Calculated properties

Q: What does DFT-r2SCAN give for HfTaCo intermetallic (Ima2)?
A: The average QTAIM atomic volume of Hf is 14.8 Å³, the average QTAIM atomic volume of Ta is 18.4 Å³ and the average QTAIM atomic volume of Co is 15.8 Å³.

Q: What does r2SCAN+rVV10 give for the potassium niobium chloride KNbCl6 (C2/c)?
A: The formation energy is -1.80 eV atom⁻¹.

Task: estimate the r2SCAN shifted to the HSE06 gap result for HfP2O7 (P-1).
Answer: zero-frequency electronic refractive index 1.60, optical dielectric constant 2.58, RI at 589 nm 1.62, birefringence Δn at long wavelengths 0.033, birefringence at a wavelength of 589 nm 0.034 and Abbe number (ν_d) 64

Task: estimate the r2SCAN+U result for PbMn(SeO4)2 (R32).
Answer: mean Bader charge on lead atoms 1.54 e, mean Bader charge on manganese atoms 1.64 e, mean Bader charge on selenium atoms 2.94 e and mean Bader charge on oxygen atoms -1.13 e